| Compound | System | Method | Remark | Defect-induced shift in the Si 2p binding energy of the same atom [eV] |
|---|---|---|---|---|
| Si(001)–Si4O5N2 interface | Si atom (bonded to 1 F at 1.58 Å, 2 O at 1.64 to 1.66 Å and 1 N at 1.76 Å; bonded to the added F; 2.5 Å into the amorphous Si4O5N2 from the interface) at an O vacancy with added 2 F (charge 0; 1.5 Å into the amorphous Si4O5N2 from the interface) in a stack | HSE06 ΔSCF | atoms' shifts narrowly missed their lab check; one small model of the interface; the frozen core made Si's shifts 12% too large in test molecules | 0.40 |